First-principles data

With hybrid DFT (HSE06), we obtain for a native N interstitial in beta-Si3N4 (P63/m) (charge -2, spin 1/2, about C1 symmetry, nucleus: N with 3 Si at 1.76 to 1.83 Å, part of the defect and with the most spin) (remark: this charge is never the stable one) a principal ¹⁴N hyperfine value (smallest in size) of -11.0 MHz, a principal ¹⁴N hyperfine value (middle in size) of -11.7 MHz, a principal ¹⁴N hyperfine value (largest in size) of 76.8 MHz and a core-polarization part of the isotropic ¹⁴N hyperfine coupling of -29.9 MHz.